DFT results

We ran DFT-HSE06 on the barium copper cadmium telluride Ba<sub>2</sub>Cu<sub>2</sub>Cd<sub>2</sub>Te<sub>5</sub> (C2/m) and found that its mean first-shell distance ⟨R⟩ for the Te site is 2.756 Å.